Calculated properties

At the r2SCAN meta-GGA level, Zn₃Ni₄Sc₂ [Cmce] shows a unscreened plasma energy of free electrons of 2.99 eV, a least unscreened plasma energy over polarisations of 2.15 eV, a lowest plasmon of 13.22 eV, a plasmonic quality −ε1/ε2 at 633 nm of 0.38, a sunlight absorbed by an opaque piece of 35 % and a daylight through a 10 nm film of 24 %.
According to r2SCAN meta-GGA, Pd₈Sb₂P [C2/m] has a unscreened plasma energy of free electrons of 4.24 eV, a least unscreened plasma energy over polarisations of 2.90 eV, a plasmonic quality −ε1/ε2 at 633 nm of 0.15, a sunlight absorbed by an opaque piece of 42 %, a daylight through a 10 nm film of 31 % and a width of hyperbolic range of 0.00 eV.
According to r2SCAN meta-GGA, Pb₂Pt₂K [C2/m] has a unscreened plasma energy of free electrons of 3.82 eV, a least unscreened plasma energy over polarisations of 2.99 eV, a lowest plasmon of 10.74 eV, a plasmonic quality −ε1/ε2 at 633 nm of 0.29, a sunlight absorbed by an opaque piece of 43 % and a daylight through a 10 nm film of 33 %.
According to r2SCAN meta-GGA, GaIr₂Mg₃ [Fd3̄m] has a unscreened plasma energy of free electrons of 3.02 eV, a lowest plasmon of 17.94 eV, a plasmonic quality −ε1/ε2 at 633 nm of 0.05, a sunlight absorbed by an opaque piece of 43 %, a daylight through a 10 nm film of 25 % and a mean interband ε2 from 800 to 2500 nm of 33.
At the r2SCAN meta-GGA level, RhLa₂Ge₆ [P3̄m1] shows a unscreened plasma energy of free electrons of 4.37 eV, a least unscreened plasma energy over polarisations of 3.69 eV, a lowest plasmon of 15.25 eV, a plasmonic quality −ε1/ε2 at 633 nm of 0.01, a sunlight absorbed by an opaque piece of 37 % and a daylight through a 10 nm film of 15 %.
According to r2SCAN meta-GGA, Pt₃La₂ [Immm] has a unscreened plasma energy of free electrons of 4.39 eV, a least unscreened plasma energy over polarisations of 3.65 eV, a lowest plasmon of 11.24 eV, a sunlight absorbed by an opaque piece of 48 %, a daylight through a 10 nm film of 32 % and a width of hyperbolic range of 0.00 eV.
According to r2SCAN meta-GGA, Zn₂Ag₅Ca₅ [C2/m] has a unscreened plasma energy of free electrons of 4.09 eV, a least unscreened plasma energy over polarisations of 3.44 eV, a lowest plasmon of 4.16 eV, a width of clear window above plasmon of 0.00 eV, a plasmonic quality −ε1/ε2 at 633 nm of 1.3 and a sunlight absorbed by an opaque piece of 25 %.
At the r2SCAN meta-GGA level, GaPdTb [Pnma] shows a unscreened plasma energy of free electrons of 3.75 eV, a least unscreened plasma energy over polarisations of 3.07 eV, a lowest plasmon of 13.50 eV, a plasmonic quality −ε1/ε2 at 633 nm of 0.43, a sunlight absorbed by an opaque piece of 39 % and a daylight through a 10 nm film of 36 %.
According to r2SCAN meta-GGA, Ga₄Cu₃MgY₂ [P4̄m2] has a unscreened plasma energy of free electrons of 5.53 eV, a least unscreened plasma energy over polarisations of 4.71 eV, a lowest plasmon of 13.89 eV, a plasmonic quality −ε1/ε2 at 633 nm of 0.21, a sunlight absorbed by an opaque piece of 36 % and a daylight through a 10 nm film of 31 %.
At the r2SCAN meta-GGA level, Ca2NiPd3As4 [P-4m2] shows a unscreened plasma energy of free electrons of 4.05 eV, a least unscreened plasma energy over polarisations of 3.28 eV, a lowest plasmon of 15.13 eV, a plasmonic quality −ε1/ε2 at 633 nm of 0.83, a sunlight absorbed by an opaque piece of 40 % and a daylight through a 10 nm film of 48 %.
According to r2SCAN meta-GGA, ZnRuNiGe [F4̄3m] has a unscreened plasma energy of free electrons of 5.21 eV, a lowest plasmon of 19.99 eV, a plasmonic quality −ε1/ε2 at 633 nm of 0.10, a sunlight absorbed by an opaque piece of 44 %, a daylight through a 10 nm film of 30 % and a mean interband ε2 from 800 to 2500 nm of 26.
At the r2SCAN+rVV10 level, PtNa₂Br₅ [Cmcm] shows a unscreened plasma energy of free electrons of 2.57 eV, a least unscreened plasma energy over polarisations of 0.10 eV, a lowest plasmon of 2.54 eV, an interband onset of 4.87 eV, a width of clear window above plasmon of 2.33 eV and a sunlight absorbed by an opaque piece of 66 %.
At the r2SCAN meta-GGA level, AgZr₅Sb₃ [P6₃/mcm] shows a unscreened plasma energy of free electrons of 2.72 eV, a least unscreened plasma energy over polarisations of 2.08 eV, a lowest plasmon of 17.05 eV, a sunlight absorbed by an opaque piece of 46 %, a daylight through a 10 nm film of 28 % and a width of hyperbolic range of 0.00 eV.
According to r2SCAN meta-GGA, Heusler LiNi2Ge [Fm-3m] has a unscreened plasma energy of free electrons of 6.51 eV, a lowest plasmon of 17.35 eV, a plasmonic quality −ε1/ε2 at 633 nm of 0.30, a sunlight absorbed by an opaque piece of 38 %, a daylight through a 10 nm film of 37 % and a mean interband ε2 from 800 to 2500 nm of 11.
According to r2SCAN meta-GGA, Ir₆RhMo [P6̄m2] has a unscreened plasma energy of free electrons of 6.09 eV, a least unscreened plasma energy over polarisations of 5.55 eV, a plasmonic quality −ε1/ε2 at 633 nm of 0.08, a sunlight absorbed by an opaque piece of 29 %, a daylight through a 10 nm film of 11 % and a width of hyperbolic range of 0.00 eV.
At the r2SCAN meta-GGA level, GaIn₇ [Fm3̄m] shows a unscreened plasma energy of free electrons of 9.83 eV, a lowest plasmon of 11.29 eV, a plasmonic quality −ε1/ε2 at 633 nm of 2.6, a sunlight absorbed by an opaque piece of 10 %, a daylight through a 10 nm film of 13 % and a mean interband ε2 from 800 to 2500 nm of 34.
At the r2SCAN meta-GGA level, Sn₃Zr₅S [P6₃/mcm] shows a unscreened plasma energy of free electrons of 2.52 eV, a least unscreened plasma energy over polarisations of 2.06 eV, a lowest plasmon of 16.95 eV, a sunlight absorbed by an opaque piece of 49 %, a daylight through a 10 nm film of 27 % and a width of hyperbolic range of 0.00 eV.
According to r2SCAN meta-GGA, Al₂GaAg [C2/c] has a unscreened plasma energy of free electrons of 8.63 eV, a least unscreened plasma energy over polarisations of 8.30 eV, a lowest plasmon of 14.36 eV, a plasmonic quality −ε1/ε2 at 633 nm of 0.99, a sunlight absorbed by an opaque piece of 17 % and a daylight through a 10 nm film of 12 %.
According to r2SCAN meta-GGA, Ba2AuZn3Ge4 [P-4m2] has a unscreened plasma energy of free electrons of 4.09 eV, a least unscreened plasma energy over polarisations of 3.08 eV, a lowest plasmon of 12.10 eV, a sunlight absorbed by an opaque piece of 41 %, a daylight through a 10 nm film of 26 % and a width of hyperbolic range of 0.02 eV.
At the r2SCAN meta-GGA level, Al₁₁PtSr [C2/m] shows a unscreened plasma energy of free electrons of 6.08 eV, a least unscreened plasma energy over polarisations of 4.88 eV, a lowest plasmon of 15.24 eV, a plasmonic quality −ε1/ε2 at 633 nm of 0.82, a sunlight absorbed by an opaque piece of 21 % and a daylight through a 10 nm film of 12 %.
According to r2SCAN meta-GGA, In₂Au₄La₃ [C2/m] has a unscreened plasma energy of free electrons of 3.46 eV, a least unscreened plasma energy over polarisations of 3.04 eV, a lowest plasmon of 11.87 eV, a plasmonic quality −ε1/ε2 at 633 nm of 0.37, a sunlight absorbed by an opaque piece of 40 % and a daylight through a 10 nm film of 33 %.
At the r2SCAN meta-GGA level, SnRh₂Sc₆ [Immm] shows a unscreened plasma energy of free electrons of 1.54 eV, a lowest plasmon of 13.09 eV, a plasmonic quality −ε1/ε2 at 633 nm of 0.08, a sunlight absorbed by an opaque piece of 45 %, a daylight through a 10 nm film of 29 % and a width of hyperbolic range of 0.00 eV.
According to r2SCAN meta-GGA, Sn₄Ga₃MgBa₂ [P4̄m2] has a unscreened plasma energy of free electrons of 4.61 eV, a least unscreened plasma energy over polarisations of 1.19 eV, a lowest plasmon of 11.46 eV, a sunlight absorbed by an opaque piece of 40 %, a daylight through a 10 nm film of 16 % and a width of hyperbolic range of 0.24 eV.
At the r2SCAN meta-GGA level, PdY₆Si₂ [P6̄2m] shows a unscreened plasma energy of free electrons of 1.82 eV, a least unscreened plasma energy over polarisations of 1.23 eV, a lowest plasmon of 13.52 eV, a sunlight absorbed by an opaque piece of 50 %, a daylight through a 10 nm film of 34 % and a width of hyperbolic range of 0.00 eV.